| Formula | Method | Remark | n-type barrier height [eV] | p-type barrier height [eV] |
|---|---|---|---|---|
| MoSi2(101) [I4/mmm] contact to CdSe(110) [F-43m] | r2SCAN+rVV10 with HSE06 band edges | this method failed a lab check: a barrier's change between two metals on one substrate | -0.374 | 1.76 |